Simulation summary

Ni₂GeSi in Pmm2, (110) face, 6.9 Å thick film
functional: PET-OMat-S (machine-learned potential)
specific surface energy: 0.79 J m⁻²